Calculated properties

Formula  Symmetry  System  Method  Remark  Result
monoclinic HfO$_2$  -  (Si$_\text{Hf}$–Si$_\text{Hf}$) defect complex, charge state 0  DFT (r2SCAN)  such values missed their lab check  O 1s binding energy shift relative to defect-free bulk in the initial-state approximation (single atom 1.4 Å from the defect centre) -0.47 eV; O 1s binding energy shift relative to defect-free bulk in the initial-state approximation (single atom 1.9 Å from the defect centre) 0.20 eV; O 1s binding energy shift from the defect-free crystal in the initial-state approximation, for one atom 2.1 Å from the defect centre (lower value of 2 site types at this distance) 0.55 eV; O 1s BE shift vs. defect-free bulk in the initial-state approximation (single atom 2.1 Å from the defect centre, higher-valued of 2 environments at this distance) 0.66 eV; O 1s binding energy shift relative to defect-free bulk in the initial-state approximation (single atom 2.4 Å from the defect centre) 0.14 eV; O 1s binding energy shift relative to defect-free bulk in the initial-state approximation (single atom 2.9 Å from the defect centre) 0.20 eV
monoclinic ZrO$_2$  P2$_1$/c  (N$_\text{O}$–V$_\text{O}$) defect complex, -1 charge state, on the oxygen site with 4 zirconium neighbors between 2.15 and 2.27 Å  DFT (r2SCAN)  such values missed their lab check  O 1s binding energy shift relative to defect-free bulk in the initial-state approximation (single atom 3.3 Å from the defect centre) -0.24 eV; O 1s binding energy shift relative to defect-free bulk in the initial-state approximation (single atom 3.9 Å from the defect centre) -0.09 eV; O 1s binding energy shift relative to defect-free bulk in the initial-state approximation (single atom 4.0 Å from the defect centre) -0.17 eV; O 1s binding energy shift relative to defect-free bulk in the initial-state approximation (single atom 5.4 Å from the defect centre) -0.26 eV
HfZrO$_4$  Pc  (V$_\text{Hf}$–H$_\text{i}$) defect complex, polar o-phase, (001) planes stacked Hf/Zr/Hf/Zr, q = -1  DFT (r2SCAN)  such values missed their lab check  O 1s binding energy shift relative to defect-free bulk in the initial-state approximation (single atom 1.6 Å from the defect centre) 0.52 eV; O 1s binding energy shift relative to defect-free bulk in the initial-state approximation (single atom 1.9 Å from the defect centre) 1.21 eV; O 1s binding energy shift relative to defect-free bulk in the initial-state approximation (single atom 2.0 Å from the defect centre) -0.81 eV; O 1s binding energy shift relative to defect-free bulk in the initial-state approximation (single atom 2.3 Å from the defect centre) -0.70 eV; O 1s binding energy shift relative to defect-free bulk in the initial-state approximation (single atom 2.4 Å from the defect centre) 1.92 eV; O 1s binding energy shift relative to defect-free bulk in the initial-state approximation (single atom 2.8 Å from the defect centre) 0.00 eV
alpha-quartz SiO$_2$  P3$_2$21  (Ga$_\text{Si}$–Ge$_\text{Si}$) defect complex, charge state -1  DFT (r2SCAN)  such values missed their lab check  O 1s BE shift vs. defect-free bulk in the initial-state approximation (single atom 3.0 Å from the defect centre, higher-valued of 2 environments at this distance) -0.74 eV; Si 2p binding energy shift from the defect-free crystal in the initial-state approximation, for one atom 3.5 Å from the defect centre (lower value of 2 site types at this distance) -1.25 eV; Si 2p BE shift vs. defect-free bulk in the initial-state approximation (single atom 3.5 Å from the defect centre, higher-valued of 2 environments at this distance) -0.74 eV; O 1s binding energy shift relative to defect-free bulk in the initial-state approximation (single atom 3.7 Å from the defect centre) -0.87 eV; Si 2p binding energy shift relative to defect-free bulk in the initial-state approximation (single atom 3.8 Å from the defect centre) -1.26 eV; Si 2p binding energy shift relative to defect-free bulk in the initial-state approximation (single atom 3.9 Å from the defect centre) -0.67 eV